DFT results

r2SCAN run on L12 Mn3Ge (110) (space group Pm-3m), terminated by a half layer of Mn over MnGe finished: work function = 4.01 eV